Computed values

formula & space group & case & method & remark & result \\
\hline
amorphous InGaO_x (In/Ga = 2/1) & - & O atom (bonded to 3 In at 2.07 to 2.09 Å), defect-free, quenched sample 6 & HSE06 on r2SCAN geometries & such values missed their lab check; a learned potential made the glass & ¹⁷O NMR quadrupolar coupling parameter C_Q 4.70 MHz \\
sapphire (Al$_2$O$_3$) & - & fluorine–calcium defect pair (FO–CaAl), charge +1, spin 1/2, about C1 symmetry, nucleus: Al with 6 O at 1.80 to 2.17 Å, 2.17 Å from the atom with the most spin & DD-PBE0 on HSE06 geometries & - & e²qQ/h of ²⁷Al -6.74 MHz; local spin population from Voronoi analysis -0.008 electrons \\
amorphous hydrogenated silicon-rich nitride (SiN:H) with 13 atomic percent hydrogen (simulation cell Si$_{52}$N$_{56}$H$_{16}$) & - & reaction Si-Si + NH3 → Si-NH2 + H-Si of one molecule with one Si-Si bond, at one 2.36 Å bond picked as typical, with the attacked Si bonded to 1 H, 2 N and 1 Si, and the leaving Si to 3 N and 1 Si at angles of 104°, 107° and 116° to the bond & rev-vdW-DF2 on r2SCAN+rVV10 geometries & the same calculation in r2SCAN+rVV10 missed its lab check on reaction energies; the glass is a bond-switching model & ΔE$_r$ with respect to the isolated gas molecule and the empty glass host (exothermic if < 0) 0.68 eV \\
F on O's site in amorphous In-Ga-Zn oxide (In:Ga:Zn = 3:1:1) & - & at an O site originally bonded to Zn at 2.00 Å, Zn at 2.06 Å, In at 2.12 Å, In at 2.21 Å & HSE06 & a learned potential made the glass; not checked against measurements; one site in one model & Fermi level, counted upwards from the conduction band minimum, at which the ion takes two electrons and parts into a neutral O vacancy and a distant ion (charge +1) 0.90 eV \\
fcc Ir Σ5 (310)[001] symmetric tilt grain boundary with Mn segregant & - & substituting for Ir, 4.28 solute atoms per nm² & PBEsol + Landauer transport & the same calculation in r2SCAN missed its lab check on pure metals' clean boundaries; the solute changed the boundary's structure; what a magnetic solute adds depends strongly on the functional; may not be converged & RA_↑ 1.66 fΩ m²; spin-down specific resistance 1.41 fΩ m² \\
the reaction Si3H8* → SiH3SiHSiH3* + H* on Si-terminated HfSi(210) (axes b < c < a) & - & - & rev-vdW-DF2 & the barrier may be too low, as DFT didn't follow the whole path & TS Si···H distance (bond cleavage) 2.16 Å; magnitude of the imaginary frequency at the transition state in the rigid-slab approximation 645 cm⁻¹; Q$_{ads}$^TS (Bader, net) -1.25 e; ZPVE correction to the forward barrier height -0.08 eV \\
pre-reactive complex for gas-phase ligand exchange between ScBr$_3$ and GeH$_4$ to form ScHBr$_2$ and GeH$_3$Br & - & singlet & ωB97X-D3(BJ) & - & d(Ge–Br) for the bond formed by the reaction 3.75 Å; Mayer bond order (MBO) of the Ge–Br bond created during the reaction 0.00 \\
unsaturated Ga bond with As_2O back-bonds near the interface of Al$_2$O$_3$ on cation-terminated In$_{0.5}$Ga$_{0.5}$As(001) & - & 0.5 Å into the In0.5Ga0.5As from interface 2, the lower cation-terminated (001) face of In0.5Ga0.5As against Al2O3, total charge -1, reaction: Ga-H + H in a bond of the channel → bare Ga + H2 & r2SCAN & one path at one site in one model; the bonds that change differ from those named; only H's modes are counted; not checked against measurements & ZPE correction to E$_a$,fwd with ordinary hydrogen (protium) -0.095 eV; ZPE correction to the forward barrier (D) -0.067 eV; ΔZPE of the reverse barrier with hydrogen -0.095 eV; ΔZPE of the reverse barrier with deuterium -0.067 eV; ΔE$_{ZPE}$ (reaction, H) 0.000 eV; reaction ZPE change, products minus reactants, with D 0.000 eV \\
surface reaction CF(ad) → C(ad) + F(ad) on Ru(0001) with coadsorbed carbon at 3.9 atoms/nm² & - & 1.02 nm² cell & RPBE//rev-vdW-DF2 & the layer rearranges into a higher form than its reference, and a lower one may exist; the search may have missed a lower arrangement of the layer & E$_a$ from the adsorbed reactant 1.48 eV; reverse activation barrier from the separately adsorbed products 0.96 eV; transition-state destabilization relative to the clean surface, both energies referenced to the gas (positive = less stable) 0.91 eV \\
amorphous In-Zn oxide (In:Zn = 1:2) & - & Zn atom (bonded to 4 O; 3.93 Å from the defect) at interstitial H (charge +1; as a hydroxyl; nearest metals Zn at 2.4 Å, Zn at 2.5 Å, Zn at 2.6 Å, In at 2.7 Å and Zn at 3.0 Å) & r2SCAN & such values missed their lab check; a learned potential made the glass & C_Q(⁶⁷Zn) 24.1 MHz; EFG asymmetry parameter η 0.22 \\
zinc-blende InP & - & cadmium substitutional on indium (CdIn), in its lowest form at each charge & r2SCAN & - & ΔV$_{rel}$ (q = -1, E$_F$ = E$_V$) -0.8 Å3; V$_{rel}$ (q = -1, E$_F$ = CBM) -14.5 Å3; ∂E^f/∂ε$_{biax}$, (001) plane, tensile ε > 0, q = -1, E$_F$ = VBM 3 meV/%; ∂E$_{form}$/∂ε for [110] uniaxial loading with free lateral relaxation, tensile strain positive, charge -1, Fermi energy at the VBM 2 meV/% \\
Si$_{0.5}$Ge$_{0.5}$(100)-(2×1) surface, each dimer atom capped by one Cl & - & etch step H(g) → H (on its neighbour Si), with the surface's Si-Si parted (the first reaction of H• near the Si-Si back bond of (*GeCl)(*Si)2SiCl), near the site: one Si atom starts bonded to Si at 2.36, Si at 2.36, Si at 2.39, Ge at 2.41 Å, 1.22 nm² cell & rev-vdW-DF2//r2SCAN+rVV10 & not checked against measurements; one random arrangement of the alloy & initial-state adsorption energy E$_{ads}$ (negative values indicate binding) -0.07 eV; reaction energy referenced to the separated reactants -1.12 eV \\
InGaZnO$_4$ & P2/m, monoclinic & tungsten–magnesium defect pair (WIn–MgZn), Ga and Zn ordered in rows, charge +1, spin 1, on the In site with 6 O at a mean 2.19 Å, about C1 symmetry, nucleus: In with 6 O at 2.14 to 2.24 Å, 3.34 Å from the atom with the most spin, mean of 2 alike & PBEsol on HSE06 geometries & sensitive to the k-mesh & ¹¹⁵In nuclear quadrupole coupling constant 149 MHz; local spin population from Voronoi analysis 0.027 electrons \\
Ru/Si-terminated CsCl-type RuSi(110) precovered with 12.3 O per nm², with CO adsorbed & - & 0.97 nm² cell & r2SCAN+rVV10//rev-vdW-DF2 & the same calculation in rev-vdW-DF2 missed its lab check on clean surfaces; the surface itself rearranges; the layer rearranges into a lower form than its reference; the search may have missed a lower arrangement of the layer; may include a further rebuilding of the surface & adsorbate binding energy (negative = attractive) -0.95 eV; coverage-induced change in adsorption energy from the clean surface (positive if weaker) 0.92 eV \\
hexagonal La$_2$O$_3$(0001) with no adsorbed species & - & 1.20 nm² cell & HSE06//r2SCAN+rVV10 & - & HOMO level of the slab's upper half relative to vacuum -6.39 eV; lowest empty level of the top half of the slab, measured from vacuum -1.05 eV \\
wurtzite Al$_{0.67}$Sc$_{0.33}$N(0001) film sandwiched between Ti-terminated TiN(111) electrodes under short-circuit conditions & - & 8 cation planes thick, ordered alloy with zigzag chains of the rarer cation, rock-salt TiN strained to fit the film, single domain, with 1/3 F added for each outermost cation at its top interface, at the top electrode & r2SCAN+rVV10 & this method missed its lab check; the electrode is strained by up to 5.6%; an interface reacted; a band edge is near the Fermi level in r2SCAN+rVV10, so carriers may spill into the film; includes any change in the interface's bonding & ferroelectric modulation of the electron barrier height (polarisation away from minus towards the electrode) -0.98 eV; effective screening length λ$_{eff}$ -0.038 Å \\
single WSe$_2$ sheet & - & one impact of a neutral 15 eV Ar atom, incident along the normal, aimed at a point 0.1 Å from the highest W atom, on a line that passes 1.84 Å from Se at the top and 1.87 Å from Se at the top, slab at 0 K & r2SCAN molecular dynamics & not checked against measurements; one trajectory, not a mean & final number of broken substrate bonds 0.00 \\
o-HfO$_2$ & Pca2$_1$, orthorhombic & tungsten substitutional on hafnium (WHf), net spin 1 μB at charge -3 and 0 μB at charge -4 & HISS & such values missed their lab check & E$_{abs}$ for electron photoemission to the conduction band from q = -4 (vertical) 2.01 eV; vertical emission energy for radiative hole capture at charge state -4 4.96 eV \\
a-SiO$_2$ (4.1 OH/nm²) & - & band of the Si-O stretch of O bonded to Hf and Si (one mode per cell) at the reacting site before the step O-H* + O-HfCl3* → (O)2HfCl2* + HCl (earlier: HfCl4 binds at O-H and loses Cl as HCl), 1.5 nm² cell & PBEsol & such values missed their lab check in r2SCAN+rVV10; one small patch, and a learned potential made the glass & vibrational frequency in the harmonic approximation 1056 cm⁻¹ \\
unsupported (110) slab of rutile GeO$_2$ (space group P42/mnm) containing 6 cation layers & - & 2×1 cell, bare, doped with 2 Al for Ge and 1 O vacancy per 36 Å² cell, dopants in the outermost cation layer & r2SCAN+rVV10 & not checked against measurements & solution energy (taking up corundum and giving off rutile GeO2) 0.242 eV per Al; Δ(E$_{vac}$,near − E$_{vac}$,far) on doping (faces near to and far from the dopants) -0.73 eV \\
diamond cubic Si & Fd-3m & Pt on Si's site next to interstitial Na, charge 0, spin 1/2, about C1 symmetry, nucleus: Si with 1 Pt at 2.32 Å and 3 Si at 2.33 to 2.38 Å, 2.32 Å from the atom with the most spin & PBEsol on HSE06 geometries & the ground state is unsure; the isotropic part lacks core polarization & Fermi-contact hyperfine coupling a for silicon-29 -33.1 MHz; ²⁹Si anisotropic HFCC A$_{aniso}$ (A∥ = A$_{iso}$ + 2A_aniso) -9.03 MHz \\
SiHCH$_2$CHCH$_2$(a) → CH$_2$CHCH$_2$(a) + SiH(a), CoSi$_2$(110), Co/Si termination & - & - & harmonic transition-state theory on RPBE//rev-vdW-DF2 & - & log10(k$_{rev}$/s⁻¹) at 300 °C, per site at unit coverages 4.4 \\
β-Si$_3$N$_4$(0001) (NH$_2$: 6.0/nm², NH: 6.0/nm²) & - & reaction N-SiH2Cl* + N → N-SiHCl* + NH (hydrogen abstraction by a radical; following N-H* + SiH2Cl2 → N-SiH2Cl* + HCl; the grafted Si is bonded to one NH of the surface), 1.50 nm² cell & r2SCAN+rVV10 & - & slab HOMO energy vs. vacuum before reaction -4.70 eV; slab ε$_{LUMO}$ referenced to the vacuum level (before reaction) -0.74 eV; change in the slab's outward dipole per supercell on going from the initial surface to the saddle point -0.11 e Å \\
diffusion of the interstitial O along the coincidence interface of tetragonal WSi2(110) with Ti-terminated TiN(111) & - & matched at 4:9 surface cells, rotated by 0.2°, TiN strained by 1.2% and 0.4% & r2SCAN & this method missed its lab check; an idealized interface & defect segregation energy with respect to bulk WSi$_2$ (negative = bound) -4.03 eV \\